First-principles data

a-InZnO (In:Zn = 5:1), H atom (of a hydroxyl; nearest O at 1.000 and 1.56 Å; its O has In at 2.14 Å (which has 5 O), In at 2.15 Å (6 O)) at interstitial H (charge -1; as a hydroxyl; nearest metals In at 2.6 Å, In at 2.7 Å, In at 2.7 Å, In at 3.0 Å and In at 3.1 Å) by r2SCAN (remark: such values missed their lab check, which had only other elements; a learned potential made the glass; it may ionize in a larger cell; metals trap two of the electrons, and in HSE06 such forms are almost never as stable as charge +1; includes a lasting rearrangement of the glass) → C_Q(²H) 0.188 MHz, EFG tensor asymmetry 0.09
a-GaZnO (Ga:Zn = 2:1), H atom (neighbours Ga at 1.59 Å (which has 4 O); nearest O at 2.54 and 2.71 Å) at interstitial H (charge -1; as H on metal; nearest metals Ga at 1.6 Å, Zn at 2.5 Å, Zn at 3.0 Å, Zn at 3.1 Å and Zn at 3.2 Å) by HSE06 on r²SCAN geometries (remark: such values missed their lab check, which had only other elements; a learned potential made the glass; usually not the lowest form at this charge) → C_Q(²H) 0.067 MHz, EFG tensor asymmetry 0.08
amorphous In-Zn oxide (In:Zn = 1:2), H atom (neighbours Zn at 1.82 Å (which has 4 O), In at 1.96 Å (5 O); nearest O at 2.61 and 2.70 Å) at interstitial H (charge -1; as H on metal; nearest metals Zn at 1.8 Å, In at 2.0 Å, Zn at 2.8 Å, Zn at 3.0 Å and In at 3.0 Å) by LAK on r²SCAN geometries (remark: such values missed their lab check, which had only other elements; a learned potential made the glass; usually not the lowest form at this charge) → C_Q(²H) 0.047 MHz, EFG tensor asymmetry 0.15